{"formula": "Hf3CN2", "sg": "C2/m", "case": "C2/m order with 39% unlike pairs", "xc": "AM05", "remark": "doubtful: it includes the strain energy of another functional's geometry", "energy relative to the C2/m order with 44% unlike pairs [meV/atom]": 5.822}
{"formula": "Sc₂InN₃", "sg": "C2/m, monoclinic", "case": "ordered C2/m structure with 50% unlike-atom pairs", "xc": "DFT-PBE", "energy relative to the C2/m order with 44% unlike pairs [meV/atom]": 5.096}
{"formula": "Sc₂AlN₃", "sg": "C2/m, monoclinic", "case": "ordered C2/m structure with 39% unlike-atom pairs", "xc": "DFT-PBE", "remark": "doubtful: it includes the strain energy of another functional's geometry", "energy relative to the C2/m order with 44% unlike pairs [meV/atom]": 2.020}
{"formula": "BaNi₂GeAs", "sg": "C2/m, monoclinic", "case": "ordered C2/m structure with 56% unlike-atom pairs", "xc": "PET-OMat-S (machine-learned potential)", "energy relative to the C2/m order with 44% unlike pairs [meV/atom]": -3.730}
{"formula": "HfNb2C3", "sg": "C2/m", "xc": "DFT (LDA)", "remark": "doubtful: it includes the strain energy of another functional's geometry", "energy relative to the C2/m order with 44% unlike pairs [meV/atom]": 1.694}
{"formula": "TaW2Mo", "sg": "C2/c", "xc": "r2SCAN+rVV10", "remark": "doubtful: it includes the strain energy of another functional's geometry", "energy relative to the C2/m order with 44% unlike pairs [meV/atom]": 0.089}
{"formula": "Zr₃CN₂", "sg": "C2/m, monoclinic", "xc": "DFT (LDA)", "remark": "doubtful: it includes the strain energy of another functional's geometry", "energy relative to the C2/m order with 44% unlike pairs [meV/atom]": 8.840}
{"formula": "Zr2TiN3", "sg": "C2/m", "case": "C2/m order with 50% unlike pairs", "xc": "DFT (r2SCAN)", "remark": "doubtful: it includes the strain energy of another functional's geometry", "energy relative to the C2/m order with 44% unlike pairs [meV/atom]": 5.479}